crystal  symmetry  case  theory  remark  result
D022 VNi3  I4/mmm  -  WC  -  computed band gap E_g 0.00 eV
trigonal MnFeCo  P3m1  uniaxial strain ε = +1.6% along [11-20]  vdW-DF-cx  doubtful  density of states within about 0.2 eV of the Fermi energy 1.406 states/eV per atom; mean carrier speed at the Fermi energy 2.861 10⁵ m/s; spin polarisation near the Fermi level -3.43 %; maximum local spin moment 0.732 Bohr magnetons
WMoTe4  -  sheet, +0.75% in-plane uniaxial strain perpendicular to the shortest lattice vector  HSE06@PBE  -  computed E_g (direct) 1.648 eV
orthorhombic SnGeSSe  Pmc21  -  PBEsol  -  computed band gap E_g 0.62 eV
Ag2CoSnO4  C2/m  no spin  LDA  doubtful: it includes the strain energy of another functional's geometry  relative energy (reference: run with ferromagnetic initial moments) -491.8 meV per Co atom
tetragonal Ba2ZrTiO6  P4mm  -  PBEsol  doubtful: the cell may not be fully relaxed  average nearest-neighbor distance 2.164 angstrom; cell length a 4.091 angstrom; c-axis lattice parameter 8.125 angstrom; shortest interatomic distance involving Ti 1.891 angstrom
rhombohedral Hf2Ti2N3  R3m  -  MACE-MPA-0 (machine-learned potential)  -  K_0 226 GPa
K3CoGe4  Pmmn  -  PBE  -  magnetic moment 0.07 μ_B/atom
monoclinic Co3PtSiGe  Pm  -  SevenNet-0 (machine-learned potential)  -  mean atomic volume 12.4 Å³ per atom
monoclinic Zr2GeSi3  C2  -  PBEsol  -  density of states within about 0.2 eV of the Fermi energy 0.330 states/eV per atom
orthorhombic Mo2S3Se  Pmm2  (010) in-plane biaxial strain of +3.6%, no out-of-plane cell relaxation  PBE+D3(BJ)  -  elastic strain energy 35.23 meV/atom; average in-plane stress (tensile positive) 8.392 GPa
Hg2SSe  P-4m2  +1% biaxial strain in the (001) plane  PBE  -  mean atomic volume 29.0 Å³ per atom